Computed values

r²SCAN run on Ca2PH (space group R-3m), (0001) surface finished: surface energy γ = 0.37 J m-2
r²SCAN run on Ta3Mn7FeAl (space group P3m1), (10-10) surface finished: surface energy γ = 2.28 J m-2